First-principles data

- bare p(2x2) Si(100) slab with buckled Si–Si dimers, band of the rock of CH3 bonded to Si (the 3rd highest in wavenumber of 3 such; one mode per cell) at the reacting site after the step SiMe3(NMe2) → SiMe3* + NMe2*, slab model with a cell area of 1.2 nm²: PBEsol (remark: not checked against measurements; the product may have lower forms; rough, from few k-points) infrared intensity per cell, sum of the two in-plane polarizations 2.2 km/mol